Simulation summary

hexagonal LaRh3Sn2 (space group No. 191) was studied in DFT-r2SCAN, where its first-neighbor distance r(Rh–Sn) equals 2.64 Å and its first-neighbor distance r(La–Sn) equals 3.38 Å.
Au5Zn4 (space group Immm) was studied in DFT-r2SCAN, where its first-neighbor distance r(Au–Zn) equals 2.69 Å.
KZr2(AsO4)3 (space group R-3c) was studied in DFT-r2SCAN, where its n-type DOS effective mass equals 8.7 m₀, its 300 K effective density of conduction-band states N_C equals 6.5e+20 per cm³, its energy offset of the second conduction band from the first equals 0.01 eV, its effective mass of a hole (m*_h) equals 2.5 m₀, its DOS effective mass m*_DOS (holes) equals 2.6 m₀ and its N_V (300 K) equals 1.1e+20 per cm³.
Rh4Zn3Si (space group R-3m) was studied in DFT-r2SCAN, where its modulus of rigidity equals 92.7 GPa, its Young modulus equals 243 GPa, its Poisson's ratio equals 0.31, its calculated density equals 10.1 g/cm3, its bulk modulus (K) equals 213 GPa and its Ranganathan–Ostoja-Starzewski anisotropy index equals 0.13.